First-principles data

formula, space group, system, method, remark, result
Sr2GeO4, P21/c, "H substituting for O (site 3 of 4), 1 in 16", r2SCAN+D3(BJ), doubtful: it includes the strain energy of another functional's geometry, ΔE_sub 5.11 eV
MgLa3Pt2AuIn2, Amm2, "(010) surface, 13.2 Å film", DFT-PBEsol, -, surface energy γ 1.12 J m⁻²
Pt1 Zn8, I4/mmm, -, HISS, -, computed E_gap 0.00 eV
Au4 Ga1 Sc2 Zn1, R3̄m, "(112̄0) surface plane, thickness t = 4.6 Å", DFT-PBEsol, -, workfunction 4.23 eV
As1 Ga3 N2, P3m1, "Vac_N (q = 0) (site 3 of 4), 36-atom supercell, elemental reference states", DFT (LDA), doubtful: it includes the strain energy of another functional's geometry, energy of formation 3.10 eV
Cu4 Ni2 Sc1, I4/mmm, -, hybrid DFT (HSE06), doubtful: it includes the strain energy of another functional's geometry, E_form -0.07 eV per atom
K6H4ClF, C2/m, -, DFT-PBEsol, -, computed E_gap 3.43 eV
Au3 Sb2, -, "slab cut parallel to the (0001) plane, thickness: approx. 8 Å", PBEsol+SOC, doubtful, workfunction 4.61 eV
Fe3 Mn5, Cmmm, -, DFT-PBEsol, doubtful, average DOS within approximately ±0.4 eV of the Fermi level 1.170 states/eV per atom; spin polarization near EF -18.78 %; maximum site-projected spin moment 1.389 μ_B
Hf1 Pt1 S3 Se1, Pm, "two-dimensional (2D) nanosheet, 1L", HSE03, -, computed E_gap 1.44 eV
K3 S4 W1, I4̄3m, -, WC, -, average DOS within approximately ±0.2 eV of the Fermi level 0.651 states/eV per atom
In2VO5, Cmcm, "(001) surface, 10.3 Å film", DFT-PBEsol, -, computed E_gap 0.00 eV